First-principles data

formula; space group; system; functional; remark; calculated E_gap [eV]
rhombohedral GeBi2Se2Te2; R-3m; under 6 GPa pressure; HSE12s; -; 0.00
tetragonal InSc2CSn; P4/mmm; keeping the AgSc2CSn lattice; HSE06; -; 0.00
rhombohedral Ca2BiI; R-3m; -; HSE06; -; 1.74
Sc4MoIr3; I4/mmm; -; HSE06; -; 0.00
orthorhombic Ba2Mg2SiGe; Pmc2_1; -; HSE06; -; 0.39
orthorhombic FeGa2; Fddd; -; PBE0; doubtful: the step to a band edge, which was taken from another method's bands, may not hold here; 1.22
monoclinic Cs2BaZn2S4; C2/m; -; PBEsol+U; -; 2.22
NaAuTe2; C2/m; -; HSE06; -; 0.00
rhombohedral Al7As3Sb4; R3; keeping the Ga7As3Sb4 lattice; HSE06; -; 1.82
tetragonal UPSe; P4/nmm; -; BEEF-vdW; -; 0.00
orthorhombic NaB6C; Amm2; +3% isotropic strain within the (001) plane; HSE06; -; 2.29
monoclinic C2H4O2SSe; Pc; under uniaxial strain of -2% in the [010] direction; HSE06+D3; -; 4.43